* CuGeAsS in R3m, No. 160, silicon dopant on a germanium site, substituted fraction x = 1/13: HSE density of states within about 0.4 eV of the Fermi level 0.018 states/eV per atom
* Pd2Au3AgIn3 in P-62m: GGA-PBEsol density of states within about 0.4 eV of the Fermi level 0.350 states/eV per atom
* rhombohedral ScCuO₂, rhodium dopant on a copper site, substituted fraction x = 1/13: r2SCAN+D3(BJ)-ATM substitution energy 2.08 eV
* BaYZn₂Ge₂ in P3̄m1, No. 164: r²SCAN lattice constant a 4.254 Å, lattice constant c 9.042 Å, density 5.886 g/cm³, mean distance to the nearest neighbour 2.747 Å, shortest distance between two atoms 2.456 Å